DFT results

LiCaAlN₂ [P2₁/c] by r2SCAN meta-GGA => bulk modulus 118 GPa
VMo₂Rh₉ [P4/mmm] by r2SCAN meta-GGA => width of hyperbolic range 0.00 eV, mean interband ε2 from 800 to 2500 nm 76